First-principles data

HfZrO4 (P21), +3.6% biaxial strain in the (010) plane, other dimensions held
functional: PBEsol
remark: doubtful
harmonic mean of the directional hole effective masses: 2.886 m₀